| crystal | symmetry | functional | remark | result |
|---|---|---|---|---|
| InRh₂Sc | Fm-3m, No. 225 | DFT-r2SCAN | - | cell volume per atom 16.3 Å^3/atom |
| TiZr2MoN4 | P3m1 | PET-OMat-S (machine-learned potential) | - | cell volume per atom 11.2 Å^3/atom |
| Rh₂SrAs₂ | P3₂21, No. 154 | DFT-r2SCAN | - | lowest zone-center optical phonon frequency (negative if imaginary) 85.16 1/cm |
| L21 SnPd₂Hf | - | r2SCAN-L | - | cell volume per atom 17.8 Å^3/atom |
| Ba2Zn2BiSbF2 | P4mm | DFT-PBEsol | - | cell volume per atom 23.7 Å^3/atom |
| TiHfN₂Br₂ | P2/m, No. 10 | MACE-MPA-0+D3(BJ) (machine-learned potential) | - | arithmetic mean of the Voigt and Reuss shear moduli 17.79 GPa; Hill Young's modulus E_H 48.19 GPa; highest Γ-point phonon frequency of the simulation cell 639.7 1/cm; ΔE_mix vs. R-3m TiNBr and R-3m HfNBr 3.188 meV per atom; VRH Poisson's ratio 0.354 |
| Ga₄B₃P₇ | R3m, No. 160 | DFT-HSE06 | - | calculated band gap E_g 1.34 eV |
| ZnHgMg₂Te₄ | Pmm2, No. 25 | r2SCAN+D3(BJ) | doubtful: it includes the strain energy of another functional's geometry | ΔE_f -0.67 eV/atom |